Fe4Ir (I4/m) by DFT (r2SCAN) → site magnetic moment (max.) 2.94 μB, saturation magnetisation μ_0M_s 2.25 T, spin polarization ratio at the Fermi energy (absolute value) 19 %, energy by which FM order is favored over the best competing order 112 meV per magnetic atom
chalcopyrite magnesium silicon arsenide (I4̄2d) by hybrid DFT (HSE06) → ΔEf -0.4 eV per atom